Computed values

rhombohedral WAl5 in R-3c, #167 by r²SCAN → 400–700 nm absorption cross section per volume of a sphere in water in the small-particle limit 8.5 μm²/μm³, 700–1350 nm absorption cross section per volume of a sphere in water in the small-particle limit 2.8 μm²/μm³
tetragonal WCr2Ga in P4/mmm, #123 by r²SCAN → 400–700 nm absorption cross section per volume of a sphere in water in the small-particle limit 7.8 μm²/μm³, 700–1350 nm absorption cross section per volume of a sphere in water in the small-particle limit 2.9 μm²/μm³
monoclinic Pd3IrTe8 in C2/m, #12 by r²SCAN+rVV10 → 400–700 nm absorption cross section per volume of a sphere in water in the small-particle limit 17 μm²/μm³, 700–1350 nm absorption cross section per volume of a sphere in water in the small-particle limit 3.9 μm²/μm³
monoclinic Pd3Pt2Ga2 in C2/m, #12 by r²SCAN → 400–700 nm absorption cross section per volume of a sphere in water in the small-particle limit 19 μm²/μm³, 700–1350 nm absorption cross section per volume of a sphere in water in the small-particle limit 5.0 μm²/μm³
AgIn3Bi2 in Cmcm by r²SCAN+rVV10 → 400–700 nm absorption cross section per volume of a sphere in water in the small-particle limit 7.6 μm²/μm³, 700–1350 nm absorption cross section per volume of a sphere in water in the small-particle limit 2.3 μm²/μm³
cubic La3AlO in Pm-3m, #221 by r²SCAN+rVV10 → 400–700 nm absorption cross section per volume of a sphere in water in the small-particle limit 22 μm²/μm³, 700–1350 nm absorption cross section per volume of a sphere in water in the small-particle limit 4.8 μm²/μm³
rhombohedral CaMgAg4In2 in R-3m, #166 by r²SCAN → 400–700 nm absorption cross section per volume of a sphere in water in the small-particle limit 17 μm²/μm³, 700–1350 nm absorption cross section per volume of a sphere in water in the small-particle limit 4.5 μm²/μm³
tetragonal Y2AlGe2 in P4/mbm, #127 by r²SCAN → 400–700 nm absorption cross section per volume of a sphere in water in the small-particle limit 11 μm²/μm³, 700–1350 nm absorption cross section per volume of a sphere in water in the small-particle limit 4.5 μm²/μm³
orthorhombic TiVMn in Imma, #74 by r²SCAN → 400–700 nm absorption cross section per volume of a sphere in water in the small-particle limit 11 μm²/μm³, 700–1350 nm absorption cross section per volume of a sphere in water in the small-particle limit 3.3 μm²/μm³
tetragonal Y2Au4Ga3Ge in P-4m2, #115 by r²SCAN → 400–700 nm absorption cross section per volume of a sphere in water in the small-particle limit 20 μm²/μm³, 700–1350 nm absorption cross section per volume of a sphere in water in the small-particle limit 5.8 μm²/μm³
tetragonal MoAgZn2 in P4/mmm, #123 by r²SCAN → 400–700 nm absorption cross section per volume of a sphere in water in the small-particle limit 13 μm²/μm³, 700–1350 nm absorption cross section per volume of a sphere in water in the small-particle limit 5.0 μm²/μm³
rhombohedral YNi4As2 in R-3m, #166 by r²SCAN → 400–700 nm absorption cross section per volume of a sphere in water in the small-particle limit 22 μm²/μm³, 700–1350 nm absorption cross section per volume of a sphere in water in the small-particle limit 6.7 μm²/μm³
tetragonal Y2MnInC in P4/mmm, #123 by r²SCAN → 400–700 nm absorption cross section per volume of a sphere in water in the small-particle limit 16 μm²/μm³, 700–1350 nm absorption cross section per volume of a sphere in water in the small-particle limit 5.6 μm²/μm³
orthorhombic DyNiGe3 in Cmmm, #65 by r²SCAN → 400–700 nm absorption cross section per volume of a sphere in water in the small-particle limit 14 μm²/μm³, 700–1350 nm absorption cross section per volume of a sphere in water in the small-particle limit 4.3 μm²/μm³
Sr2Ni3GaGe4 in P-4m2 by r²SCAN → 400–700 nm absorption cross section per volume of a sphere in water in the small-particle limit 22 μm²/μm³, 700–1350 nm absorption cross section per volume of a sphere in water in the small-particle limit 7.2 μm²/μm³
Pt6CuZn10 in P-31m by r²SCAN → 400–700 nm absorption cross section per volume of a sphere in water in the small-particle limit 24 μm²/μm³, 700–1350 nm absorption cross section per volume of a sphere in water in the small-particle limit 2.4 μm²/μm³